Calculated properties

tetragonal SnZnHg2S4 (P-42m) by PET-OMat-S (machine-learned potential) => volume 26.8 Å³/atom
Sc2SiTe (R-3m) by DFT (PBEsol) => volume 22.2 Å³/atom
tetragonal ordered RbCl0.8I0.2 (I4/mmm) by WC => volume 38.4 Å³/atom
tetragonal TaPd2Zn (P4/mmm) by DFT (PBEsol) => volume 14.7 Å³/atom